compound & system & theory & remark & result \\
\hline
LaAlO$_{3}$ in non-crystalline form & reaction La-O + HBr → La-Br + H-O of one molecule with one La-O bond, single representative site, r(La–O) = 2.36 Å, 8 O on the attacked La, 4 La on the leaving O, angles to the bond 106°/106°/112° & PBE0-D3(BJ) on r²SCAN+rVV10 geometries & the same calculation in r2SCAN+rVV10 missed its lab check on reaction energies; a learned potential made the glass; other bonds change too; the search is unsure in glasses with a metal; the molecule falls apart with no barrier; the attacked bond doesn't fully break; includes a lasting rearrangement of the glass & energy of the product minus that of the free molecule plus the empty glass 0.71 eV \\
AlH(N(CH$_{3}$)$_{2}$)2 adsorbed on Al-terminated NiAl(100) & - & detailed balance with unit sticking on r²SCAN+rVV10//rev-vdW-DF2 & the same calculation in rev-vdW-DF2 missed its lab check on binding energies & lg(k$_{des}$/s⁻¹) at T = 200 °C -18.7; lg(k$_{des}$/s⁻¹) at T = 300 °C -12.0; lg(k$_{des}$/s⁻¹) at T = 400 °C -7.3 \\